Computed values

K3Al3S4I4 [C2]
functional: DFT-PBE
formation energy: -1.2 eV per atom